Simulation summary

* Al2 Gd2 Mg1 (space group P4/mbm, no. 127): r2SCAN largest atomic moment 7.26 μB, magnetisation 0.00 T, size of the spin polarisation at Fermi level 0.0 %, lead of parallel spins over the best other order -32 meV per magnetic atom